Simulation summary

AlIn₂BN₄ (space group I-4, #82), uniaxially strained by -1% along [110] | r²SCAN | calculated band gap 1.86 eV
Ag2Cu (space group I4/mcm) | PBEsol | density of electronic states g(E) within roughly 0.2 eV on either side of the Fermi level 0.316 states/eV per atom
Al₃BP₃Sb (space group P3m1, #156) | TPSS | density of electronic states g(E) within roughly 0.2 eV on either side of the Fermi level 0.141 states/eV per atom
CoC₂N₂S₂ (space group C2/m, #12), at p = 2 GPa | r²SCAN+rVV10 | relative volume change -6.706 %